Task: estimate the r²SCAN+rVV10 result for SrSbTe2F (P4/nmm).
Answer: mean atomic volume 28.2 Å³ per atom

Q: What does r²SCAN+rVV10 give for the (101) surface of RbNaS (P4/nmm) (ending in Rb over Na)?
A: The change in distance of the outermost Rb atoms from the slab midplane on relaxation is -0.19 angstrom.

Task: estimate the DFT-r2SCAN result for a (111)-oriented surface of YAg2In (Fm-3m) (half a plane of In termination above Ag).
Answer: change in distance of the outermost In atoms from the slab midplane on relaxation -0.27 angstrom

Q: What does r²SCAN+rVV10 give for a (0001)-oriented surface of SbTe (P-3m1) (Te termination above Sb, Te, Sb, Te and Sb)?
A: The work function Φ is 4.44 eV.

Q: What does r²SCAN with HSE06 band edges give for Mg vacancy in Mg2GeSiN4 (Pmn21)?
A: The charge-state transition level (-/2-) referenced to the VBM is 2.08 eV and the charge-state transition level (-/2-) under the CBM is 1.88 eV.

Q: What does r²SCAN+rVV10 with HSE06 band edges give for interstitial Sn in Ca5Sn2As6 (Pbam) (under the most favorable growth conditions for the defect)?
A: The E_form at the VBM (q = +4) is 2.95 eV, the E_form at the VBM (q = +3) is 2.67 eV, the E_form at the VBM (q = +2) is 2.17 eV, the E_form at the VBM (q = +1) is 2.57 eV, the E_form at the VBM (q = 0) is 2.69 eV and the E_form at the VBM (q = -1) is 2.98 eV.

Q: What does DD-RSH-CAM give for Li on Zn's site in Cd3ZnS4 (P-43m)?
A: The charge-state transition level (+/-) referenced to the VBM is 0.72 eV and the charge-state transition level (+/-) under the CBM is 2.21 eV.

Q: What does r²SCAN+rVV10 with HSE06 band edges give for a P-for-Se substitution in Ga2SbSe4 (P4/nnc) (under the most favorable growth conditions for the defect)?
A: The defect formation energy with E_F halfway between the VBM and CBM is 0.46 eV.

Q: What does r²SCAN with HSE06 band edges give for interstitial Mg in Mg2NbN3 (C2/c) (in the growth that favours it most) (remark: further charges may be stable)?
A: The defect formation energy with E_F halfway between the VBM and CBM is 1.47 eV.

Q: What does r²SCAN+U give for the (101) surface of Mn2CrSbO6 (P21/c) (ending in O over O, O and Mn2CrSb)?
A: The change in distance of the outermost O atoms from the slab midplane on relaxation is -0.23 angstrom.

Task: estimate the r²SCAN+U result for the (1-11) surface of SrCo2(PO4)2 (P-1) (ending in O over Co, from the bulk band edges).
Answer: ionization potential 6.37 eV

Q: What does r²SCAN with HSE06 band edges give for Zr on the Hf site in ordered Hf0.75Zr0.25O2 (P1) (1a site (0, 0, 0), most favorable growth conditions for the defect) (remark: further charges may be stable)?
A: The defect formation energy with E_F halfway between the VBM and CBM is 0.17 eV.